At the DFT-PBE level, WRhCd2 (space group Fm-3m) shows a D(E) averaged from about 0.2 eV below to about 0.2 eV above E_F of 2.010 states/eV per atom and a mean Fermi velocity ⟨v_F⟩ of 1.491 10⁵ m/s. According to DFT-PBE, TiTaAl4 (space group Amm2, No. 38) (ε_biax = +1% in the (010) plane) has a D(E) averaged from about 0.2 eV below to about 0.2 eV above E_F of 0.440 states/eV per atom, a strain-induced change in total energy of 2.339 meV/atom and a direction-averaged in-plane stress σ_ip (positive for tension) of 2.232 GPa. According to DFT-PBE, Pt2GeSi (space group Pmc21) has a D(E) averaged from about 0.2 eV below to about 0.2 eV above E_F of 0.227 states/eV per atom. According to DFT-PBE, ordered BaHf0.5Ti0.5Se3 (space group P-3m1, No. 164) has a D(E) averaged from about 0.2 eV below to about 0.2 eV above E_F of 0.281 states/eV per atom. At the LAK level, La2Au4AgSn (space group R-3m, No. 166) shows a D(E) averaged from about 0.2 eV below to about 0.2 eV above E_F of 0.354 states/eV per atom. At the DFT-r2SCAN level, C15 KBi2 (remark: doubtful: the k-mesh, or the interpolation on it, may be too coarse) shows a D(E) averaged from about 0.2 eV below to about 0.2 eV above E_F of 0.604 states/eV per atom. At the DFT-PBEsol level, Pb3C2Ge (space group P3m1, No. 156) (uniaxial [0001] strain of +4.5%) shows a D(E) averaged from about 0.2 eV below to about 0.2 eV above E_F of 0.321 states/eV per atom, a strain-induced change in total energy of 8.280 meV/atom and a uniaxial stress (+ tensile, − compressive) of 2.701 GPa. According to DFT-r2SCAN, HfSiTe (space group P4/nmm, No. 129) has a D(E) averaged from about 0.2 eV below to about 0.2 eV above E_F of 0.140 states/eV per atom.